First-principles data

Crystal & Symmetry & Case & Theory & Result \\
\hline
In$_2$AlTe$_3$ (indium aluminum telluride) & C2/m, no. 12 & - & SevenNet-l3i5+D3(BJ) (machine-learned potential) & Hill shear modulus 10.66 GPa; E$_{VRH}$ 27.51 GPa; maximum phonon frequency at Γ (simulation cell) 322.5 cm-1; Poisson's ratio from the Hill-averaged bulk and shear moduli 0.290 \\
La-Au-Zn-Al compound LaAu$_2$ZnAl & - & (100) film, thickness ≈ 8 Å, Si substituted for the outermost Al & DFT (PBEsol) & calculated band gap 0.00 eV \\
Fe-Co-Pt-Ni compound Fe$_3$CoPt$_2$Ni$_6$ & Pm, no. 6 & - & MACE-MPA-0 (machine-learned potential) & heat of formation -0.10 eV/atom \\
Ti$_2$WSi$_2$ (titanium tungsten silicide) & P4/mbm, no. 127 & - & HISS+SOC & N(E) within ~0.2 eV of E$_F$ 0.181 states/eV per atom \\